First-principles data

Compound, Space group, System, experiment, Method, Remark, Result
In2GaAl2P5, Cm, -, -, PBE+D3(BJ), doubtful: it includes the strain energy of another functional's geometry, formation energy -0.37 eV per atom
WC-type TaN, -, "+1.5% (0001) biaxial strain, out-of-plane dimension fixed", -, DFT (PBE), -, electronic density of states near the Fermi level (within about 0.2 eV) 0.036 states/eV per atom
Zn4SSeTe2, "P4/mmm, No. 123", -, -, DFT (PBE), -, formation energy -0.24 eV per atom
Nb7Mn6B8, "P6/m, No. 175", -, -, DFT (PBE), -, total magnetic moment per atom 0.03 μB per atom
InSc2N3, "P-3m1, No. 164", -, -, DFT-LDA, -, volume 11.4 Å³ per atom
ordered Ti0.25Hf0.75O2, "C2/m, No. 12", -, -, DFT (PBE), without LO-TO splitting, ω_max(Γ) 779 1/cm
ZrSi3O8, "Fmm2, No. 42", uniaxial [001] strain of -3%, -, PET-MAD-S 1.6+D3(BJ) (machine-learned potential), -, strain energy per atom 3.247 meV/atom; σ_uniaxial (tensile > 0) -1.659 GPa
cubic BaTiO3, -, -, BaTiO3 (P4mm): formation enthalpy -1653 kJ/mol (298 K), WC, -, formation energy -3.39 eV per atom